r²SCAN on HSE06 geometries run on diamond (carbon), As_C–Mg_C complex, charge 0, spin 1/2, about C3v symmetry, nucleus: C with 4 C at 1.53 to 1.54 Å, 6.1 Å from the atom with the most spin, mean of 3 alike (remark: in a test radical the isotropic part was over 25% off the all-electron value) finished: isotropic HFCC for ¹³C = 8.21 MHz, axial component b of the carbon-13 hyperfine tensor (A∥ = a + 2b) = 0.85 MHz
PBEsol on HSE06 geometries run on 3C-silicon carbide (space group F4̄3m), Rh_Si defect, 3C polytype, charge 0, spin 1/2, about C3v symmetry, nucleus: C with 3 Si at 1.86 Å and 1 Rh at 2.03 Å, 2.03 Å from the atom with the most spin finished: isotropic HFCC for ¹³C = 6.20 MHz, axial component b of the carbon-13 hyperfine tensor (A∥ = a + 2b) = 10.4 MHz, local spin population from Voronoi analysis = 0.107 electrons
PBEsol on HSE06 geometries run on HfO2 (space group Pca21), C on O's site next to Si on Hf's site, charge +1, spin 1/2, on the O site with 4 Hf at a mean 2.18 Å, about C1 symmetry, nucleus: C with 1 O at 1.43 Å, 1 Si at 1.85 Å and 2 Hf at 2.35 to 2.82 Å, part of the defect and with the most spin (remark: the electron may be partly the host's own) finished: isotropic HFCC for ¹³C = 69.0 MHz, axial component b of the carbon-13 hyperfine tensor (A∥ = a + 2b) = 62.3 MHz, local spin population from Voronoi analysis = 0.662 electrons